Palladium replacing aluminum in ordered Ga$_{0.125}$Al$_{0.875}$N (space group Cm) (an ordered alloy, on the 2a site with 4 N neighbours at a mean 1.90 Å) was studied in DFT-r2SCAN (remark: the spin is unsure), where its on-site magnetic moment of Pd in the +2 charge state, integrated over the PAW sphere equals 0.40 μB, its on-site magnetic moment of Pd in the +1 charge state, integrated over the PAW sphere equals 0.81 μB, its on-site magnetic moment of Pd in the 0 charge state, integrated over the PAW sphere equals 1.34 μB, its on-site magnetic moment of Pd in the -1 charge state, integrated over the PAW sphere equals 1.06 μB and its on-site magnetic moment of Pd in the -2 charge state, integrated over the PAW sphere equals 0.60 μB.